Computed values

Calculations on a (100)-oriented surface of cubic double perovskite lead magnesium tungstate (terminated by a half layer of Pb$_2$O$_2$, with MgWO$_4$ beneath, from the bulk band edges) with r²SCAN yield an electron affinity χ of 3.05 eV.

With r²SCAN, we obtain for the Cl-Ta pair (Cl$_{S}$–Ta$_{W}$) in 2H-tungsten disulphide an association energy (Cl$_{S}^{1+}$ + Ta$_{W}^{1-}$ ⇌ (Cl$_{S}$-Ta$_{W}$)$^{0}$, positive = bound) of 0.74 eV.